Computed values

formula, case, functional, remark, Arrhenius activation energy for reaction from the adsorbed state (250 °C) [eV], log10(k/s⁻¹) from the adsorbed state at 250 °C, log10(k_−1/s⁻¹) for the reverse step at 250 °C, log10 of the reaction probability at 250 °C
alpha-cristobalite SiO₂(101) with 4.9 surface NH₂ sites/nm², "reaction N-H* + HfCl4 → N-HfCl3* + HCl, surface cell area 1.63 nm², p = 10 Pa", transition-state theory on optB88-vdW//r²SCAN+rVV10, "r2SCAN+rVV10 missed its lab check on sticking probabilities; the slab has a lower form; the surface is metastable, as it has a lower form", 1.07, 1.3, 11.5, -1.3